First-principles data

amorphous Al2O3 with 7.2 OH per nm², ethanol adsorbed, 1.11 nm² cell, gas at 10 Pa; transition-state theory on rev-vdW-DF2//r2SCAN+rVV10 (remark: not checked against measurements; one patch of a glass that a learned potential made; the slab has a lower form); log10 of the equilibrium fractional coverage by the intact molecule at 250 °C, ignoring reactions: -3.9
Mo3Si (trimolybdenum silicide) (No. 223), interstitial hydrogen; r2SCAN + defect scattering theory (remark: not checked against measurements); residual resistivity per atomic percent in the dilute limit: 1.15 μΩ cm per at.%
ZrN (Fm-3m), Co migration by the vacancy mechanism, on N's site, paired with a vacancy of N; HSE06 on r2SCAN geometries (remark: not checked against measurements; a hybrid on so coarse a k-mesh is unreliable in a metal; activation energies built on it missed their lab check); migration energy for three-dimensional diffusion: 2.85 eV
clean Ru(0001) surface, pentakis(dimethylamido)tantalum adsorbed on a full inhibitor layer of bis(dimethylamino)dimethylsilane (bound by SiMe2(NMe2)2 → SiC6H17N2* + ½ H2; 1.9 per nm²), less one molecule per cell,, A = 1.57 nm² per cell; r2SCAN+rVV10 (remark: not checked against measurements); non-dissociative adsorption energy (negative if bound): -1.26 eV
gaseous MnBr(CO)5, name: bromopentacarbonylmanganese; PBE0-D3(BJ)//ωB97X-D3(BJ) (remark: not checked against measurements; the double hybrid and the other functionals disagree; a ground state's spin is unsure); adiabatic IP: 8.49 eV
Al3Sc (scandium trialuminide) (No. 221), Si substituting for Al at the (111) antiphase boundary, rigid-body shift (1/2)[1-10]; r2SCAN (VASP); relaxation volume far from the fault: -3.5 Å3
amorphous Ga-Zn oxide (Ga:Zn = 2:1), O atom (bonded to 1 Ga and 2 Zn at 1.81 to 2.01 Å), defect-free, quenched sample 2; HSE06 on r2SCAN geometries (remark: such values missed their lab check; a learned potential made the glass); ¹⁷O quadrupole coupling C_Q (eQV_zz/h): 3.50 MHz
amorphous HfO2 bearing 6.7 OH groups per square nanometer, surface Hf atom (bonded to 6 O, and to Cl of the adsorbate; 1.4 Å below the adsorbate-free surface's top heavy atom) beside reacted MoOCl4 (split into Cl3MoO (on O) and Cl (on Hf)), adsorption density 0.84 nm⁻²; r2SCAN ΔSCF on r2SCAN+rVV10 geometries (remark: its lab check passed, but had no case like this; one small patch, and a learned potential made the glass; other products may be lower; less sure for a transition metal in a compound); Hf 4f7/2 BE shift from the substrate signal: 0.78 eV; Hf 4f7/2 XPS shift due to initial-state effects, measured from the substrate's own peak: 0.66 eV; core-hole screening contribution to the Hf 4f7/2 BE shift relative to the substrate signal: 0.12 eV
wurtzite Al0.75Sc0.25N with In on 2.08% of the cation sites, stress-free, one quasi-random Al35Sc12InN48 cell, single domain; LDA (remark: not checked against measurements); elastic modulus C11: 323 GPa; elastic modulus C12: 153 GPa; elastic modulus C13: 135 GPa; elastic modulus C33: 236 GPa; elastic modulus C44: 100 GPa
conversion of the ring species cyclo[C(O)CCHCH2CCHCHCH2]* to cyclo[CCCH2CHCHCCH2CH]* with release of O* onto Rh(211); RPBE//rev-vdW-DF2; forward barrier Ea,fwd, referenced to the adsorbed reactant: 0.92 eV
NH3/Cu(111); r2SCAN+rVV10//rev-vdW-DF2 (remark: the same calculation in rev-vdW-DF2 missed its lab check); ΔE_ads (negative for stable adsorption): -0.82 eV
binding of the C5H7O2⁻ anion to [Pt(H2O)4]²⁺ yielding [Pt(C5H7O2)(H2O)2]⁺ + 2 H2O in water, ligand, in any protonation state: acetylacetonate; ωB97M-V/SMD//B3LYP-D4 with 12 explicit outer waters (remark: this method missed its lab check; the method's mean absolute error on like measurements is 1.8 log units); log₁₀ K_bind (25 °C): 13.7; standard Gibbs free energy of reaction at 25 °C: -78.0 kJ/mol
a 3-atom Ta cluster on bare θ-TaN(0001), ending in Ta, lowest form found, unreacted with the surface; GGA-PBEsol (remark: the same calculation in r2SCAN+rVV10 missed its lab check); binding energy per atom relative to isolated adatoms (positive = bound): 0.74 eV; detachment energy of one atom to an isolated adatom: 1.06 eV; per-atom energy with the bulk metal as zero: 0.84 eV; Eb = (E_slab + n E_atom − E_cluster/slab)/n: 8.09 eV
N at the Σ13 (510)[001] symmetric tilt grain boundary in bcc Mo, Γ = 1/0.76 atoms/nm²; RPBE (remark: only its sign in r2SCAN was checked against measurements); change in ideal work of separation per segregant atom, Rice-Wang thermodynamic model, segregant at its most favourable site on either fracture surface (negative if embrittling): -0.98 eV
hydrogen interstitial defect in a-In-Zn-O, In/Zn = 1/2, 156-atom cell, configuration 2; DD-PBE0 + transition-state theory with r2SCAN prefactors (remark: a learned potential made the glass; the activation energy is too high, to judge by measurements; corrected for the glass's own relaxation); effective activation energy of defect diffusion, charge state +1, 100 to 400 °C: 1.34 eV; log10 of the Arrhenius prefactor of the diffusivity in cm²/s for charge +1 between 100 and 400 °C: -1.3
a single Ru adatom on Ta(110) with Mo in a quarter of its top layer; RPBE (remark: the same calculation in r2SCAN+rVV10 missed its lab check on metal adatoms; the added element's arrangement is assumed); energy change on adsorbing an isolated atom on the surface (negative if bound): -6.264 eV
H_i in a-In-Ga-Zn-O (In:Ga:Zn = 2:1:1), 171-atom supercell, sample 2, EF at the CBM, referenced to ½H2; HISS (remark: a learned potential made the glass; the activation energy is too high, to judge by measurements); E_f + Em (lowest formation energy, long-range migration barrier), q = +1: 0.49 eV
amorphous InGaZnO4 cooled from the melt at 3 K/ps, hydroxyl's O at interstitial H (charge +1); r2SCAN ΔSCF (remark: a learned potential made the glass; without the cell's charged background, about 0.2 eV higher per unit of positive charge; some sites include a lasting rearrangement of the glass); site-averaged oxygen 1s core-electron binding energy shift (ΔCEBE) for the 3 sites bonded to 1 indium and 1 zinc atoms, relative to the oxygen mean in the defect-free film: 0.98 eV; site-averaged oxygen 1s core-electron binding energy shift (ΔCEBE) for the 4 sites bonded to 1 indium and 2 zinc atoms, relative to the oxygen mean in the defect-free film: 1.30 eV
wurtzite-phase Al0.67Sc0.33N(0001) layer between two aluminum (111) contacts held at the same potential, 8 cation planes thick, ordered alloy with zigzag chains of the rarer cation, fcc Al strained to fit the film, abrupt single-domain model, with 1/3 N removed and 1/3 O added for each outermost cation at its top interface, polarized away from the top interface; r2SCAN+rVV10 (remark: the same calculation in HSE06 missed its lab check); electron Schottky barrier height with polarization pointing away from the interface: 0.86 eV; electron barrier height for polarization directed toward the interface: 1.12 eV; Schottky barrier for holes ΦBp (P away from the contact): 2.47 eV; EF − EV at the interface that the polarisation points towards: 2.21 eV
initially bare Ge(100), with buckled dimers (p(2×2)), after adsorbing 12.5 Br per nm², reaction 1/2 Br2(g) → Br(surface), 1.28 nm² cell; HSE06//r2SCAN+rVV10 (remark: r2SCAN+rVV10 missed its lab check on metals; a rebuilt layer, which a real surface needn't reach); mean differential reaction energy over the range from zero to this coverage: -1.23 eV; ΔEr averaged over the coverage interval starting at 9.4 nm⁻² and ending at this coverage: -0.92 eV
3C-gallium(III) phosphide, ruthenium incorporated on the gallium sublattice, atoms exchanged with reservoirs of the pure elements; r2SCAN with HSE06 band edges (remark: not checked against measurements); formation energy (EF = Eg/2): 1.76 eV; most stable charge state with the Fermi level at midgap: 0.00 e
gas-phase reaction Mn(acac)2 → Mn(acac) + acac, acac: acetylacetonato; ωB97M(2)//PBE0-D3(BJ) (remark: not checked against measurements); bond dissociation enthalpy at 298 K: 438.3 kJ/mol
a single Cu adatom on Co(0001) with Cu in a quarter of its top layer; r2SCAN+rVV10 (remark: not checked against measurements; the added element's arrangement is assumed); minimum activation energy for surface diffusion by hopping: 0.208 eV
α-cristobalite SiO2(101) with 4.9 single silanols per nm², reaction O-H* + SiH3(NMe2) → O-SiH3* + HNMe2 (first ligand exchange), 1.63 nm² cell; rev-vdW-DF2//r2SCAN+rVV10 (remark: not checked against measurements); pre-reaction adsorption energy (negative = energetically favorable): -0.73 eV; energy of reaction ΔEr (reactants and products both separated): -0.52 eV; energy of reaction ΔEr at the most favourable site studied (reactants and products both separated): -0.59 eV; energy of the adsorbed products relative to the separated reactants, prior to desorption: -1.22 eV; desorption energy of the gas-phase product: 0.70 eV